- TaV2MoS6 in R3: PBEsol (remark: doubtful: it includes the strain energy of another functional's geometry) E_form -0.9 eV/atom
- Nb5Mn5Si6 in P31m: MACE-MPA-0 (machine-learned potential) E_form -0.4 eV/atom
- MgCd2ZnO4 in R3m: SevenNet-0 (machine-learned potential) E_form -1.5 eV/atom
- Co3Cu4Pt in P3m1: SevenNet-0 (machine-learned potential) E_form 0.1 eV/atom
- Cr3MnGaAl in P4mm: PET-OMat-S (machine-learned potential) E_form -0.1 eV/atom
- cubic PbHfO3, started as Pmmm: SevenNet-l3i5 (machine-learned potential) E_form -2.5 eV/atom
- Au4C3 in R-3m: MACE-MPA-0 (machine-learned potential) (remark: doubtful: it includes the strain energy of another functional's geometry) E_form 1.6 eV/atom
- Al2B2Sb3P in P-6m2: PET-MAD-S 1.6 (machine-learned potential) (remark: doubtful: it includes the strain energy of another functional's geometry) E_form 0.7 eV/atom